We ran r2SCAN on CsKAuP (cesium potassium gold phosphide) in Ama2 and found that its static dielectric constant ε0 is 14.7.
We ran r2SCAN on NaF2H in P6_3/mmc and found that its frequency of the lowest Γ-point optical mode (negative values denote imaginary frequencies) is 31.70 1/cm, its average electronic part of the relative permittivity is 1.694, its isotropically averaged refractive index n(λ → ∞) is 1.301 and its refractive index difference ne − no is 0.072. Experiment gives NaF2H (R-3m) a refractive index of 1.331 (at 589 nm, greatest principal value).
When MgScNO in P4/mmm (+2.4% uniaxial deformation along [001]) is calculated with SCAN, the energy difference ΔE with respect to the unstrained lattice is 5.384 meV per atom and the uniaxial stress (tension positive) is 6.872 GPa.
We ran LDA on MgZn4O5 in I-4 and found that its bulk modulus B is 159 GPa.
We ran PET-OMat-S (machine-learned potential) on Ag5Sn intermetallic in P-62m and found that its atomic volume is 18.8 Å³/atom.
When CaPt3B (calcium platinum boride) in P4mm is calculated with HSEsol (remark: without LO-TO splitting), the highest-frequency Γ mode without LO–TO splitting is 622 1/cm.
When Ba2CdC3N6 in C2/m is calculated with PET-MAD-S 1.6 (machine-learned potential), the highest phonon frequency at q = 0 for the cell used in the calculation is 1996 1/cm.
We ran N12 on LiCd2InSe4 (lithium cadmium indium selenide) in I-42m and found that its bulk modulus B is 39 GPa.